{"compound": "TlSnF3", "space_group": "R3m", "method": "r2SCAN+rVV10", "density [g/cm³]": 6.38, "energy above competing phases [meV/atom]": 67, "cohesive energy [eV/atom]": 3.89}
{"compound": "Rb2K2O(O2)", "space_group": "Pmmm", "method": "r2SCAN+rVV10", "density [g/cm³]": 3.23, "energy above competing phases [meV/atom]": 32, "cohesive energy [eV/atom]": 2.89}
{"compound": "NiPdP", "space_group": "P-62m", "method": "r²SCAN", "density [g/cm³]": 8.70, "energy above competing phases [meV/atom]": 47, "cohesive energy [eV/atom]": 4.51, "states at Fermi level [per eV per atom]": 0.62}
{"compound": "Li7Au2As3", "space_group": "P3m1", "system": "non-spin-polarized", "method": "r²SCAN", "density [g/cm³]": 6.15, "cohesive energy [eV/atom]": 2.85, "states at Fermi level [per eV per atom]": 0.007}
{"compound": "MnCrSbO6", "space_group": "P42nm", "method": "r2SCAN+U", "density [g/cm³]": 5.83, "energy above competing phases [meV/atom]": 5}
{"compound": "Sc3Ga", "space_group": "Pm-3m", "method": "PBE", "density [g/cm³]": 4.01, "cohesive energy [eV/atom]": 4.07, "states at Fermi level [per eV per atom]": 1.23}
{"compound": "Cs2PbF6", "space_group": "P63mc", "method": "r²SCAN", "density [g/cm³]": 5.21, "cohesive energy [eV/atom]": 3.69}
{"compound": "PdPtZn", "space_group": "Pnma", "method": "PBE", "density [g/cm³]": 13.67, "energy above competing phases [meV/atom]": 5, "cohesive energy [eV/atom]": 3.87, "states at Fermi level [per eV per atom]": 0.50}
{"compound": "LiSrScF6", "space_group": "P-31c", "method": "r²SCAN", "density [g/cm³]": 3.33, "energy above competing phases [meV/atom]": 28, "cohesive energy [eV/atom]": 5.41}
{"compound": "CsTaSe5", "space_group": "Cmc21", "method": "r2SCAN+rVV10", "density [g/cm³]": 4.38, "energy above competing phases [meV/atom]": 188, "cohesive energy [eV/atom]": 3.89}
{"compound": "LiHSO4", "space_group": "P21", "method": "PBE", "density [g/cm³]": 1.82, "energy above competing phases [meV/atom]": 11, "cohesive energy [eV/atom]": 4.30, "measured": "LiHSO4 (P21/c): density = 2.123 g/cm³ (given as specific gravity)"}
{"compound": "K4LiIO6", "space_group": "C2/m", "method": "PBE", "density [g/cm³]": 3.28, "cohesive energy [eV/atom]": 3.35}
{"compound": "YWC2", "space_group": "P63/mmc", "method": "r²SCAN", "density [g/cm³]": 9.88, "energy above competing phases [meV/atom]": 136, "cohesive energy [eV/atom]": 7.08, "states at Fermi level [per eV per atom]": 0.50}
{"compound": "RbK2FeF6", "space_group": "Fm-3m", "method": "r2SCAN+U", "density [g/cm³]": 3.00, "energy above competing phases [meV/atom]": 86}
{"compound": "Pb2ZnF6", "space_group": "I4/mmm", "method": "r²SCAN", "density [g/cm³]": 7.97, "energy above competing phases [meV/atom]": 15, "cohesive energy [eV/atom]": 3.94}
{"compound": "Gd2CoGa3", "space_group": "P6/mmm", "method": "r²SCAN", "density [g/cm³]": 8.12, "cohesive energy [eV/atom]": 4.10, "states at Fermi level [per eV per atom]": 0.512}